Computed values

## monoclinic Cd5S3Se2 (Cm, No. 8), Bi at the Se position (BiSe) (site 2 of 2), 16.7% Bi
DFT-r2SCAN results
remark: doubtful
total magnetic moment per cell: 1 μB

## cubic BST 50/50 (Fm-3m, No. 225)
AM05 results
calculated energy band gap: 1.77 eV
observed: Ba0.5Sr0.5TiO3 (alloy, Pm-3m): optical gap 3.05 eV (film, spin-coated at 5500 rpm on Si(100), annealed 850 C, reflectance Tauc plot)

## trigonal Sc2CS (11-20) (P3m1, No. 156), 5.6 Å film
DFT-PBEsol results
specific surface energy: 0.96 J/m2

## Cd2MgZnS2Se2 (Fmm2)
DFT-PBEsol results
V/N: 24.9 A^3/atom

## monoclinic SrLa2S2Se2 (Cc, No. 9)
SevenNet-0 (machine-learned potential) results
E_f: -2.12 eV per atom

## tetragonal BaIr2P2 (I4/mmm, No. 139), Rb at the Ba position (RbBa), 1 in 5
DFT-PBEsol results
substitution energy E_sub: 1.42 eV

## AuBe (P213)
DFT-PBEsol results
electronic density of states near the Fermi level (within about 0.2 eV): 0.257 states/eV per atom

## B4 magnesium selenide (10-10), 11.0 Å film
HSE06@PBE results
ionisation energy: 6.88 eV